{"formula": "4H-SiC", "case": "silicon vacancy complexed with hydrogen at an interstitial site, 4H polytype, charge -1, spin 1, on the hexagonal site of Si, about C3v symmetry, nucleus: C with 1 H at 1.10 Å and 3 Si at 1.86 Å, 3.31 Å from the atom with the most spin", "xc": "PBEsol on HSE06 geometries", "¹³C Fermi contact term a [MHz]": -3.11, "dipolar part of the ¹³C hyperfine interaction, (A∥ − A_iso)/2 [MHz]": -0.13, "Voronoi atomic spin population ρ [electrons]": 0.010}
{"formula": "C", "sg": "Fd-3m", "case": "Cu on C's site, charge -2, spin 1/2, about Cs symmetry, nucleus: C with 4 C at 1.49 to 1.56 Å, 2.6 Å from the atom with the most spin, mean of 3 alike", "xc": "PBEsol on HSE06 geometries", "¹³C Fermi contact term a [MHz]": -9.71, "dipolar part of the ¹³C hyperfine interaction, (A∥ − A_iso)/2 [MHz]": 0.84, "Voronoi atomic spin population ρ [electrons]": 0.003}
{"formula": "low quartz (SiO2)", "case": "substitutional carbon impurity at the silicon site complexed with the oxygen vacancy, charge +1, spin 1/2, about C1 symmetry, nucleus: C with 3 O at 1.27 to 1.28 Å, part of the defect, 3.67 Å from the atom with the most spin", "xc": "DFT-HSE06", "remark": "this charge is never the stable one", "¹³C Fermi contact term a [MHz]": -0.58, "dipolar part of the ¹³C hyperfine interaction, (A∥ − A_iso)/2 [MHz]": 0.66, "Voronoi atomic spin population ρ [electrons]": 0.022, "PAW-sphere p spin population of the atom [electrons]": -0.001}
{"formula": "wurtzite AlN", "case": "substitutional carbon impurity at the aluminum site, charge -2, spin 1/2, about Cs symmetry, nucleus: C with 2 N at 1.53 Å and 2 Al at 2.13 Å, part of the defect and with the most spin", "xc": "DFT-HSE06", "remark": "this charge is never the stable one", "¹³C Fermi contact term a [MHz]": 257, "dipolar part of the ¹³C hyperfine interaction, (A∥ − A_iso)/2 [MHz]": 72.2, "Voronoi atomic spin population ρ [electrons]": 0.696, "atomic s spin population ρ_s (PAW sphere) [electrons]": 0.048, "PAW-sphere p spin population of the atom [electrons]": 0.382}